Simulation summary

Formula & System & Theory & Remark & Relaxation energy in charge state +6, from the equilibrium geometry of charge state +5 [eV] & S (q = +6, from the q = +5 geometry) & ħω_eff, charge state q = +6, along the +6/+5 configuration coordinate [meV] & Relaxation energy in charge state +5, from the equilibrium geometry of charge state +6 [eV] & S (q = +5, from the q = +6 geometry) & ħω_eff, charge state q = +5, along the +6/+5 configuration coordinate [meV] \\
\hline
monoclinic HfO2 & S substitutional on O, O site with Hf coordination number 3 and average bond distance 2.08 Å, supercell moment 0 μB for charge +6, 1 μB for charge +5, metastable atomic arrangement for charge +5 & DD-r2SCAN & it has rearranged away from the named sites; the same atoms are lower as another defect; one charge is never the lowest (negative U); an unsure charge correction; such values missed their lab check & 2.85 & 45 & 61 & 1.67 & 49 & 31 \\